First-principles data

When trigonal Cd4 Hg1 Se6 Zn1 (P3m1, #156) is calculated with GGA-PBEsol, the elastic modulus C44 is 13.51 GPa, the ν_H is 0.366, the polycrystalline P-wave velocity is 3.517 km s⁻¹, the aggregate shear-wave velocity V_S is 1.619 km s⁻¹ and the Debye temperature from elastic wave velocities is 180.5 K. We ran r²SCAN on MgZrIrAl (F-43m) and found that its elastic modulus C44 is 102.7 GPa, its ν_H is 0.305, its polycrystalline P-wave velocity is 5.366 km s⁻¹, its aggregate shear-wave velocity V_S is 2.843 km s⁻¹ and its Debye temperature from elastic wave velocities is 371.4 K. When tetragonal Mn1 Pd6 Zr1 (P4/mmm, #123) is calculated with MACE-MPA-0 (machine-learned potential), the elastic modulus C44 is 91.62 GPa, the ν_H is 0.302, the polycrystalline P-wave velocity is 4.959 km s⁻¹, the aggregate shear-wave velocity V_S is 2.641 km s⁻¹ and the Debye temperature from elastic wave velocities is 348.5 K. We ran PET-MAD-S 1.6 (machine-learned potential) on tetragonal Cd2 Cu1 Sc1 Te4 (I-42m, #121) (on the lattice of CuCd2GaTe4) and found that its elastic modulus C44 is 13.82 GPa, its ν_H is 0.427, its polycrystalline P-wave velocity is 3.421 km s⁻¹, its aggregate shear-wave velocity V_S is 1.217 km s⁻¹ and its Debye temperature from elastic wave velocities is 130.9 K. When cubic P1 Ti1 (Fm-3m, #225) is calculated with GAM, the elastic modulus C44 is 49.49 GPa, the ν_H is 0.251, the polycrystalline P-wave velocity is 7.242 km s⁻¹, the aggregate shear-wave velocity V_S is 4.174 km s⁻¹ and the Debye temperature from elastic wave velocities is 564.0 K. When tetragonal Bi2 Cd1 La2 O2 Zn1 (P-4m2, #115) is calculated with MACE-MPA-0 (machine-learned potential), the elastic modulus C44 is 13.47 GPa and the ν_H is 0.340. When tetragonal Co4 Ge1 Hf1 Zn2 (P4/mmm, #123) (on the lattice of HfRu4Zn2Ge) is calculated with MACE-MPA-0 (machine-learned potential), the elastic modulus C44 is 50.79 GPa, the ν_H is 0.304, the polycrystalline P-wave velocity is 3.715 km s⁻¹, the aggregate shear-wave velocity V_S is 1.971 km s⁻¹ and the Debye temperature from elastic wave velocities is 267.7 K. We ran SevenNet-l3i5 (machine-learned potential) on tetragonal Au2 In1 Sb1 (P4/mmm, #123) and found that its elastic modulus C44 is 5.11 GPa, its ν_H is 0.434, its polycrystalline P-wave velocity is 2.830 km s⁻¹, its aggregate shear-wave velocity V_S is 0.966 km s⁻¹ and its Debye temperature from elastic wave velocities is 113.3 K. We ran PET-OMat-S (machine-learned potential) on rhombohedral C7 Si5 V2 (R3m, #160) and found that its elastic modulus C44 is 71.31 GPa, its ν_H is 0.268, its polycrystalline P-wave velocity is 9.821 km s⁻¹, its aggregate shear-wave velocity V_S is 5.527 km s⁻¹ and its Debye temperature from elastic wave velocities is 827.6 K. We ran BEEF-vdW on cubic Ag1 Al1 Li1 Sc1 (F-43m, #216) and found that its elastic modulus C44 is 71.48 GPa, its ν_H is 0.245, its polycrystalline P-wave velocity is 5.408 km s⁻¹, its aggregate shear-wave velocity V_S is 3.145 km s⁻¹ and its Debye temperature from elastic wave velocities is 401.9 K. We ran SevenNet-l3i5 (machine-learned potential) on trigonal Al3 B1 N2 P2 (P3m1, #156) and found that its elastic modulus C44 is 39.01 GPa, its ν_H is 0.336, its theoretical Vickers hardness (H_v, empirical model) is 7.223 GPa, its polycrystalline P-wave velocity is 8.133 km s⁻¹, its aggregate shear-wave velocity V_S is 4.047 km s⁻¹ and its Debye temperature from elastic wave velocities is 576.3 K. We ran MACE-MPA-0 (machine-learned potential) on rhombohedral Bi1 O6 Os1 Sr2 (R-3, #148) (on the lattice of Ba2OsBiO6) and found that its elastic modulus C44 is 35.26 GPa, its ν_H is 0.312, its polycrystalline P-wave velocity is 4.527 km s⁻¹, its aggregate shear-wave velocity V_S is 2.367 km s⁻¹ and its Debye temperature from elastic wave velocities is 313.6 K. When HfReS2Se2 (P-3m1) is calculated with r²SCAN+rVV10 (remark: doubtful), the elastic modulus C44 is 13.31 GPa and the ν_H is -0.068. When Mn2CoInN (P4/mmm) is calculated with SevenNet-l3i5 (machine-learned potential), the elastic modulus C44 is 34.96 GPa, the ν_H is 0.349, the polycrystalline P-wave velocity is 5.441 km s⁻¹, the aggregate shear-wave velocity V_S is 2.617 km s⁻¹ and the Debye temperature from elastic wave velocities is 383.2 K. We ran SevenNet-0 (machine-learned potential) on rhombohedral Cr1 N4 Ti3 (R-3m, #166) and found that its elastic modulus C44 is 85.68 GPa, its ν_H is 0.367, its polycrystalline P-wave velocity is 8.448 km s⁻¹, its aggregate shear-wave velocity V_S is 3.874 km s⁻¹ and its Debye temperature from elastic wave velocities is 611.2 K. We ran GGA-PBEsol on tetragonal As4 Hg1 Mg1 Pb2 (I-4, #82) and found that its elastic modulus C44 is 24.11 GPa, its ν_H is 0.337, its polycrystalline P-wave velocity is 3.265 km s⁻¹, its aggregate shear-wave velocity V_S is 1.621 km s⁻¹ and its Debye temperature from elastic wave velocities is 175.5 K. When hexagonal Co1 Ga1 Nb1 (P-62m, #189) is calculated with SevenNet-0 (machine-learned potential) (remark: doubtful: it relaxed to a cell whose proportions differ from the given one's by over 8%), the elastic modulus C44 is 65.35 GPa, the ν_H is 0.381, the polycrystalline P-wave velocity is 5.184 km s⁻¹, the aggregate shear-wave velocity V_S is 2.277 km s⁻¹ and the Debye temperature from elastic wave velocities is 316.1 K. We ran PET-OMat-S (machine-learned potential) on tetragonal Hg2 Pd1 Ti1 (P4/mmm, #123) (remark: not the ground state) and found that its elastic modulus C44 is 48.55 GPa, its ν_H is 0.379, its polycrystalline P-wave velocity is 3.456 km s⁻¹, its aggregate shear-wave velocity V_S is 1.524 km s⁻¹ and its Debye temperature from elastic wave velocities is 192.6 K. We ran PET-OMat-S (machine-learned potential) on hexagonal Ga1 Ru1 V1 (P63/mmc, #194) and found that its elastic modulus C44 is 3.44 GPa and its ν_H is 0.421. We ran r²SCAN on rhombohedral F6 Rb1 U1 (R-3, #148) (remark: doubtful) and found that its elastic modulus C44 is 4.81 GPa, its ν_H is 0.262, its polycrystalline P-wave velocity is 2.359 km s⁻¹, its aggregate shear-wave velocity V_S is 1.341 km s⁻¹ and its Debye temperature from elastic wave velocities is 171.8 K. We ran PET-OMat-S (machine-learned potential) on MgHg4S3Te2 (R3m) and found that its elastic modulus C44 is 10.21 GPa, its ν_H is 0.359, its polycrystalline P-wave velocity is 2.973 km s⁻¹, its aggregate shear-wave velocity V_S is 1.394 km s⁻¹ and its Debye temperature from elastic wave velocities is 149.8 K. We ran PET-OMAD-S (machine-learned potential) on tetragonal N1 Pt1 Ti2 V1 (P4/mmm, #123) and found that its elastic modulus C44 is 63.97 GPa, its ν_H is 0.317, its polycrystalline P-wave velocity is 5.963 km s⁻¹, its aggregate shear-wave velocity V_S is 3.089 km s⁻¹ and its Debye temperature from elastic wave velocities is 440.8 K. We ran PET-OMat-S (machine-learned potential) on hexagonal Ir1 P1 Y1 (P-6m2, #187) and found that its elastic modulus C44 is 47.56 GPa, its ν_H is 0.369, its polycrystalline P-wave velocity is 4.624 km s⁻¹, its aggregate shear-wave velocity V_S is 2.108 km s⁻¹ and its Debye temperature from elastic wave velocities is 265.1 K. We ran PET-OMat-S (machine-learned potential) on Mo2Ru7Co (P3m1) and found that its elastic modulus C44 is 121.1 GPa, its ν_H is 0.288, its polycrystalline P-wave velocity is 6.145 km s⁻¹, its aggregate shear-wave velocity V_S is 3.352 km s⁻¹ and its Debye temperature from elastic wave velocities is 463.2 K. We ran PET-OMAD-S (machine-learned potential) on tetragonal Al1 La2 Li3 Sn4 (P-4m2, #115) and found that its elastic modulus C44 is 29.88 GPa, its ν_H is 0.261, its polycrystalline P-wave velocity is 3.877 km s⁻¹, its aggregate shear-wave velocity V_S is 2.204 km s⁻¹ and its Debye temperature from elastic wave velocities is 258.2 K. When rhombohedral Li1 N3 (R-3m, #166) is calculated with MACE-MPA-0 (machine-learned potential) (remark: doubtful: the cell is unstable against strain in DFT), the elastic modulus C44 is 12.03 GPa, the ν_H is 0.274, the polycrystalline P-wave velocity is 5.923 km s⁻¹, the aggregate shear-wave velocity V_S is 3.306 km s⁻¹ and the Debye temperature from elastic wave velocities is 476.4 K. When tetragonal Co1 Cu3 Ni1 Pt1 (P4mm, #99) is calculated with EAM (force field) (remark: doubtful: it relaxed to a cell whose proportions differ from the given one's by over 8%), the elastic modulus C44 is 86.50 GPa, the ν_H is 0.335, the polycrystalline P-wave velocity is 4.440 km s⁻¹, the aggregate shear-wave velocity V_S is 2.210 km s⁻¹ and the Debye temperature from elastic wave velocities is 324.2 K. When trigonal Ni3 Pb4 Pt2 (P3m1, #156) (on the lattice of Pt2Ni3Sn4) is calculated with MACE-MPA-0 (machine-learned potential), the elastic modulus C44 is 55.68 GPa, the ν_H is 0.374, the polycrystalline P-wave velocity is 3.852 km s⁻¹, the aggregate shear-wave velocity V_S is 1.726 km s⁻¹ and the Debye temperature from elastic wave velocities is 220.6 K. We ran SevenNet-0 (machine-learned potential) on hexagonal Cu15 Pd1 (P-6m2, #187) and found that its elastic modulus C44 is 39.62 GPa, its ν_H is 0.367, its polycrystalline P-wave velocity is 4.766 km s⁻¹, its aggregate shear-wave velocity V_S is 2.187 km s⁻¹ and its Debye temperature from elastic wave velocities is 319.8 K. We ran GGA-PBEsol on cubic Co4 Fe1 Pt1 (F-43m, #216) and found that its elastic modulus C44 is 90.61 GPa, its largest single-site spin moment (m_max) is 2.866 μ_B, its ν_H is 0.338, its polycrystalline P-wave velocity is 5.414 km s⁻¹, its aggregate shear-wave velocity V_S is 2.677 km s⁻¹ and its Debye temperature from elastic wave velocities is 394.8 K. We ran r²SCAN on trigonal Mn1 O6 Pb1 W1 (P312, #149) (on the lattice of BaMnWO6) and found that its elastic modulus C44 is 21.41 GPa, its largest single-site spin moment (m_max) is 2.854 μ_B, its ν_H is 0.297, its polycrystalline P-wave velocity is 4.296 km s⁻¹, its aggregate shear-wave velocity V_S is 2.309 km s⁻¹ and its Debye temperature from elastic wave velocities is 315.0 K. We ran PET-OMat-S (machine-learned potential) on tetragonal Fe2 Nb1 Ni5 (I4/mmm, #139) (on the lattice of CrFe2Ni5) and found that its elastic modulus C44 is 141.3 GPa, its ν_H is 0.315, its polycrystalline P-wave velocity is 6.045 km s⁻¹, its aggregate shear-wave velocity V_S is 3.144 km s⁻¹ and its Debye temperature from elastic wave velocities is 468.5 K.